1. BN (F-43m), B on N's site, charge -1, spin 1/2, about C3v symmetry, nucleus: B with 3 N at 1.57 to 1.59 Å and 1 B at 1.60 Å, 1.6 Å from the atom with the most spin, mean of 3 alike: DD-PBE0 on HSE06 geometries isotropic ¹¹B hyperfine coupling constant 5.72 MHz, dipolar hyperfine coupling T of ¹¹B (A∥ = a_iso + 2T) 4.02 MHz, CQ(¹¹B) -2.64 MHz, Voronoi spin population of the atom 0.025 electrons